amorphous Si60H27N13 at 1.966 g/cm³ | r²SCAN+rVV10 (remark: a learned potential made the glass; this method failed its lab check; its conductivities tend to be low) | 100 K thermal conductivity by the Allen-Feldman (AF) method 0.310 W m⁻¹ K⁻¹ | 150 K thermal conductivity by the Allen-Feldman (AF) method 0.406 W m⁻¹ K⁻¹ | 200 K thermal conductivity by the Allen-Feldman (AF) method 0.463 W m⁻¹ K⁻¹ | 250 K thermal conductivity by the Allen-Feldman (AF) method 0.498 W m⁻¹ K⁻¹ | 400 K thermal conductivity by the Allen-Feldman (AF) method 0.548 W m⁻¹ K⁻¹ | 500 K thermal conductivity by the Allen-Feldman (AF) method 0.562 W m⁻¹ K⁻¹
amorphous Ge23As9Se68 | r²SCAN+rVV10 (remark: a learned potential made the glass; this method failed its lab check; its conductivities tend to be low) | 600 K thermal conductivity by the Allen-Feldman (AF) method 0.146 W m⁻¹ K⁻¹